{"formula": "bare Mo(110)", "case": "reaction MoCl5 → MoCl4* + Cl* at a full inhibitor layer of methanesulfonic acid (bound by MeSO3H → CH3SO3* + ½ H2; 5.9 per nm²), 1.54 nm² cell", "xc": "r2SCAN+rVV10", "remark": "the inhibitors move aside, over an unknown barrier", "shorter reacting Mo–Cl bond distance at the saddle point [angstrom]": 2.72, "max of the two reacting Mo-Cl distances at the TS [angstrom]": 3.06}
{"formula": "bare TiN(100)", "case": "reaction MoCl5 → MoCl4* + Cl* at a full inhibitor layer of butanethiol (bound by BuSH → C4H9S* + ½ H2; 5.6 per nm²), 1.78 nm² cell", "xc": "r2SCAN+rVV10", "remark": "other bonds change too; the inhibitors move aside, over an unknown barrier; the reference layer relaxed to a lower form", "r‡(Mo–Cl) for the reacting atoms [angstrom]": 3.17, "r‡(Cl–Ti) for the reacting atoms [angstrom]": 2.69}
{"formula": "W(110) (clean surface)", "case": "reaction MoCl5 → MoCl4* + Cl* at a full inhibitor layer of 1-hexyne (bound by BuCCH → C6H9* + ½ H2; 5.4 per nm²), A = 1.48 nm² per cell", "xc": "r2SCAN+rVV10", "remark": "an unconfirmed saddle", "r‡(Mo–Cl) for the reacting atoms [angstrom]": 3.78, "r‡(Mo–W) for the reacting atoms [angstrom]": 3.84, "r‡(Cl–W) for the reacting atoms [angstrom]": 3.49}
{"formula": "disordered RuO2 layer on Ru(0001), with 3.8 OH per nm² (a model of ruthenium's native oxide)", "case": "reaction MoCl5 → MoCl4* + Cl* at a full inhibitor layer of acetic acid (bound by AcOH + OH* → C2H3O2* + H2O; 3.8 per nm²), 1.57 nm² cell", "xc": "r2SCAN+rVV10", "remark": "one patch of a glass that a learned potential made; other bonds change too", "r‡(Mo–Cl) for the reacting atoms [angstrom]": 3.05, "r‡(Cl–Ru) for the reacting atoms [angstrom]": 2.31}